Computed values

CaAg2S2 (P-3m1), (11-20) surface, 10.3 Å film | r2SCAN | surface formation energy: 0.70 J/m²